Calculated properties

According to MACE-MPA-0+D3(BJ) (machine-learned potential), ordered K$_{0.5}$Na$_{0.5}$Ta$_{0.5}$Nb$_{0.5}$O$_3$ [F-43m, no. 216] has a formation enthalpy of -2.74 eV atom⁻¹.

At the DFT-PBE level, the (100) surface of RuNiGe2 [P21] (4.8 Å film) shows a work function φ of 4.47 eV.

According to PBE+D3, Mg$_2$CdO$_3$ (10-10) [P-3m1, no. 164] (5.4 Å film) has an IP of 2.77 eV.

At the PBE+D3(BJ) level, a two-dimensional (2D) nanosheet of antimony(III) sulfide [R-3m, no. 166] (2 layers) shows an IP of 5.59 eV.

At the DFT-PBE level, a (010)-oriented film of Ca$_2$PdCd (about 8 Å thick (on the ordered crystal's own axes)) shows a work function φ of 2.81 eV.

According to LAK, Hf substituting for Ti (site 3 of 5) in Ti5RuAl10 [P4mm] (20% Hf) has a density of states within about 0.4 eV of the Fermi energy of 0.453 states/eV per atom.

At the DFT-r2SCAN level, PdNi$_4$ [C2/m, no. 12] shows a shortest interatomic distance of 2.431 Å.

According to DFT-PBE, a Vac$_{Ta}^{0}$ center in Ta$_2$NbC$_3$ [P-3m1, no. 164] (24-atom cell) has a density of states within about 0.4 eV of the Fermi energy of 0.288 states/eV per atom.